{"compound": "H interstitial in amorphous Ga-Sn-Zn-O (Ga:Sn:Zn = 1:2:4)", "system": "q = -1, H–Sn = 1.73 Å, nearest O at 2.38 Å from H", "method": "r²SCAN", "remark": "a learned potential made the glass; this method's wavenumbers just missed their lab check", "highest harmonic wavenumber of H [cm-1]": 1810, "Bader charge of H [e]": -0.36}
{"compound": "H-occupied O vacancy in amorphous In-Nb oxide with In:Nb = 5:1", "system": "H attached to In (1.84 Å) and a second In (2.01 Å), 2.60 Å from the closest O, charge state q = -1", "method": "r²SCAN", "remark": "a learned potential made the glass; this method's wavenumbers just missed their lab check", "highest harmonic wavenumber of H [cm-1]": 1366, "Bader charge of H [e]": -0.44}